Formula, Case, Functional, Remark, Result
"In-Ga-Zn oxide (amorphous, 1:3:6 metal atomic ratio)", "O atom (neighbours Ga at 1.87 Å (which has 4 O), Zn at 2.07 Å (4 O), Zn at 2.07 Å (4 O), In at 2.24 Å (5 O)), defect-free, quenched sample 3, 1 eV broadening, energy scale calibrated to ZnO's measured peak", LAK with a full core hole on r2SCAN geometries, such values missed their lab check; a learned potential made the glass, X-ray absorption onset E_onset at the O K edge (0.25 Mb criterion) 532.13 eV; spectral centroid Ec of the oxygen K-edge absorption in the range 528 to 548 eV 538.67 eV; O K-edge XAS peak position (1st of 3 peaks) 534.5 eV; energy of the 2nd of 3 maxima in the oxygen K-edge X-ray absorption spectrum 537.7 eV; O K-edge absorption peak energy (3rd of 3 peaks) 544.0 eV
amorphous InGaZnO4, "O atom (neighbours Ga at 1.86 Å (which has 5 O), Ga at 1.88 Å (4 O), In at 2.31 Å (4 O), In at 2.42 Å (6 O); 3.77 Å from the defect) at an O vacancy (charge 0; the missing O was bonded to 3 In and 1 Zn; nearest metals In at 1.7 Å, Zn at 1.7 Å, In at 2.3 Å, In at 2.6 Å and Ga at 3.6 Å), 1 eV broadening, energy scale calibrated to ZnO's measured peak", r2SCAN with half a core hole, such values missed their lab check; a learned potential made the glass, X-ray absorption onset E_onset at the O K edge (0.25 Mb criterion) 532.36 eV; spectral centroid Ec of the oxygen K-edge absorption in the range 528 to 548 eV 539.01 eV; O K-edge XAS peak position (1st of 2 peaks) 534.8 eV; energy of the 2nd of 2 maxima in the oxygen K-edge X-ray absorption spectrum 540.0 eV
amorphous oxide of In and Ga in the atomic ratio 3:1, "O atom (neighbours In at 2.07 Å (which has 5 O), In at 2.10 Å (5 O), In at 2.43 Å (6 O), In at 2.43 Å (6 O)), defect-free, quenched sample 3, 1 eV broadening, energy scale calibrated to ZnO's measured peak", LAK with a full core hole on r2SCAN geometries, such values missed their lab check; a learned potential made the glass, X-ray absorption onset E_onset at the O K edge (0.25 Mb criterion) 531.43 eV; spectral centroid Ec of the oxygen K-edge absorption in the range 528 to 548 eV 537.87 eV; O K-edge XAS peak position (1st of 3 peaks) 532.9 eV; energy of the 2nd of 3 maxima in the oxygen K-edge X-ray absorption spectrum 538.4 eV; O K-edge absorption peak energy (3rd of 3 peaks) 543.2 eV
"In-Ga-Zn oxide (amorphous, 5:1:3 metal atomic ratio)", "O atom (neighbours Zn at 1.89 Å (which has 3 O), In at 2.18 Å (5 O), In at 2.27 Å (5 O), In at 2.27 Å (5 O); 2.61 Å from the defect) at an O vacancy (charge +2; the missing O was bonded to 2 In and 2 Zn; nearest metals Zn at 2.3 Å, In at 2.6 Å, Zn at 2.8 Å, In at 2.8 Å and Ga at 3.1 Å), 1 eV broadening, energy scale calibrated to ZnO's measured peak", r2SCAN with half a core hole, such values missed their lab check; a learned potential made the glass; includes a lasting rearrangement of the glass, X-ray absorption onset E_onset at the O K edge (0.25 Mb criterion) 531.77 eV; spectral centroid Ec of the oxygen K-edge absorption in the range 528 to 548 eV 538.22 eV; O K-edge XAS peak position (1st of 3 peaks) 534.3 eV; energy of the 2nd of 3 maxima in the oxygen K-edge X-ray absorption spectrum 535.9 eV; O K-edge absorption peak energy (3rd of 3 peaks) 539.6 eV